Computed values

Task: estimate the WC result for Pt3Rh in P-6m2 (on the lattice of Pt3Au).
Answer: calculated bandgap 0.00 eV